Computed values

1. Mg5CdS6 (magnesium cadmium sulfide) (space group C2/m, No. 12), native magnesium interstitial, optimal growth conditions for forming the defect: r²SCAN with HSE06 band edges (remark: further charges may be stable) E_form (E_F at midgap) 2.95 eV